First-principles data

With hybrid DFT (HSE06), we obtain for Ag4Au4Ga2Sb (space group C2/m) (remark: doubtful: the cell and its end members may not have kept one structure) a mixing enthalpy with respect to C2/m Au8Ga2Sb and C2/m Ag8Ga2Sb of -38.66 meV atom⁻¹.
With DFT (r2SCAN), we obtain for monoclinic Ag7AuGa2Sb (space group No. 8) (remark: doubtful) a mixing enthalpy with respect to C2/m Au8Ga2Sb and C2/m Ag8Ga2Sb of -11.21 meV atom⁻¹.